Within DFT (r2SCAN), hexagonal ordered Hf$_{0.2}$Zr$_{0.8}$ (space group P$\bar{6}$m2, No. 187) is found to have an energy of formation of 0.00 eV/atom. Within DFT (PBEsol), orthorhombic ordered Mg$_{0.75}$Zn$_{0.25}$O (space group Cmmm, No. 65) is found to have an energy of formation of -2.47 eV/atom. Within PBE+D3(BJ), AlB3N2P2 (space group P21/m) is found to have an energy of formation of -0.29 eV/atom. MgY2NiAg (space group Cmmm) was studied in DFT (PBEsol), where its energy of formation equals -0.36 eV/atom. Within DFT (LDA), monoclinic ordered Ta$_{0.5}$Nb$_{0.5}$P (space group C2, No. 5) (remark: doubtful: it includes the strain energy of another functional's geometry) is found to have an energy of formation of -1.09 eV/atom. Within DFT (PBE), WMoGeSi3 (space group Amm2) is found to have an energy of formation of -0.30 eV/atom. GeSc2Se2Te2 (space group Pmm2) was studied in DFT (PBEsol) (remark: doubtful: it includes the strain energy of another functional's geometry), where its energy of formation equals -0.97 eV/atom. Within MACE-MPA-0 (machine-learned potential), trigonal ordered InP$_{0.5}$Sb$_{0.5}$ (space group P3m1, No. 156) is found to have an energy of formation of -0.13 eV/atom. A sheet of monoclinic ZrSnSe$_{4}$ (space group P2/m, No. 10) (layer count 1) was studied in vdW-DF-cx (remark: doubtful: it includes the strain energy of another functional's geometry), where its energy of formation equals -0.72 eV/atom. Within DFT (PBE), Al3As2P (space group Cmc21) is found to have an energy of formation of -0.53 eV/atom. Within revTPSS, monoclinic ordered W$_{0.5}$Mo$_{0.5}$Te$_{0.25}$S$_{0.75}$Se (space group Pm, No. 6) (remark: doubtful: it includes the strain energy of another functional's geometry) is found to have an energy of formation of -0.65 eV/atom. hexagonal Ta$_{4}$Cr$_{3}$WN$_{8}$ (space group P$\bar{6}$m2, No. 187) was studied in PET-OMat-S (machine-learned potential), where its energy of formation equals -0.76 eV/atom. Within DFT (LDA), orthorhombic Mn$_{3}$FeRu$_{2}$As$_{3}$ (space group Amm2, No. 38) (remark: doubtful: it includes the strain energy of another functional's geometry) is found to have an energy of formation of -0.02 eV/atom. hexagonal HfTaN$_{2}$ (space group P$\bar{6}$, No. 174) was studied in SevenNet-0 (machine-learned potential), where its energy of formation equals -1.26 eV/atom. In4As3P (space group P-43m) was studied in revTPSS (remark: doubtful: it includes the strain energy of another functional's geometry), where its energy of formation equals -0.16 eV/atom. Within DFT (PBE), alpha-quartz silicon(IV) oxide (space group P3$_{1}$21, No. 152) is found to have an energy of formation of -2.77 eV/atom. When it is measured, the formation enthalpy is -910.9 kJ/mol (low quartz (α-quartz), 298 K). monoclinic TiNbSiGe (space group Cm, No. 8) was studied in revPBE (remark: doubtful: it includes the strain energy of another functional's geometry), where its energy of formation equals -0.39 eV/atom. rhombohedral TiNiSi$_{4}$ (space group R$\bar{3}$m, No. 166) was studied in MACE-MPA-0 (machine-learned potential), where its energy of formation equals -0.34 eV/atom. Within LAK, monoclinic ZrSn$_{3}$S$_{8}$ (space group P2/m, No. 10) (remark: doubtful: it includes the strain energy of another functional's geometry) is found to have an energy of formation of -0.80 eV/atom. triclinic YTaBr$_{7}$Cl (space group P1, No. 1) was studied in DFT (LDA), where its energy of formation equals -1.63 eV/atom. Within DFT (PBEsol), orthorhombic PdNiSi$_{2}$ (space group Pmn2$_{1}$, No. 31) is found to have an energy of formation of -0.56 eV/atom. Within PET-MAD-S 1.6+D3(BJ) (machine-learned potential), Mg2AsBr (space group R3m, No. 160) is found to have an energy of formation of -0.97 eV/atom. Ta8NbWC10 (space group P2/m) was studied in DFT (r2SCAN), where its energy of formation equals -0.63 eV/atom. Within DFT (PBE), Li2GeSe2S (space group Cc) is found to have an energy of formation of -0.81 eV/atom. LaTaO4 (space group P2/c) was studied in DFT (r2SCAN), where its energy of formation equals -3.52 eV/atom. Within DFT (PBEsol), orthorhombic CoNiCuAl$_{3}$ (space group Amm2, No. 38) is found to have an energy of formation of -0.51 eV/atom. Within DFT (PBE), W2MoO9 (space group Cmmm) is found to have an energy of formation of -2.06 eV/atom. Within DFT (PBE), monoclinic ordered HfSe$_{1.75}$Te$_{0.25}$ (space group Pm, No. 6) (remark: doubtful: it includes the strain energy of another functional's geometry) is found to have an energy of formation of -1.29 eV/atom. β-TaNO (space group P2$_{1}$/c, No. 14) was studied in DFT (PBEsol), where its energy of formation equals -2.07 eV/atom. Within PBE+D3(BJ), a sheet of monoclinic ordered Sb$_{2}$S$_{1.5}$Se$_{0.5}$Te (space group Pm, No. 6) (layer count 1) is found to have an energy of formation of -0.17 eV/atom. orthorhombic Li$_{9}$Bi$_{2}$Sb (space group Immm, No. 71) was studied in PET-OMAD-S+D3(BJ) (machine-learned potential), where its energy of formation equals -0.66 eV/atom. Within PBE+D4, orthorhombic gold sesquioxide (space group Fdd2, No. 43) (remark: doubtful: it includes the strain energy of another functional's geometry) is found to have an energy of formation of -0.10 eV/atom. When it is measured, the formation enthalpy is -13 kJ/mol.